Computed values

amorphous InGaZnO4, O atom (bonded to 1 In and 2 Ga; 2.47 Å from the defect) at an O vacancy holding two H (charge 0; as two H on metals; the missing O was bonded to 2 Ga and 1 Zn; nearest metals Ga at 1.7 Å, Ga at 1.9 Å, Zn at 2.0 Å, Zn at 3.8 Å and In at 3.9 Å) by HSE06 on r2SCAN geometries (remark: such values missed their lab check; a learned potential made the glass) → ¹⁷O C_Q 7.08 MHz